DFT results

r2SCAN run on GdSc3S6 in P6_3/m finished: theoretical density = 3.49 g/cm3, decomposition energy ΔEd (compound minus competing phases) = 31 meV/atom, atomisation energy per atom = 5.59 eV per atom
LDA run on Ir9Pt12Cu2Zn4 in P-31m finished: net spin moment = 0.00 μB per atom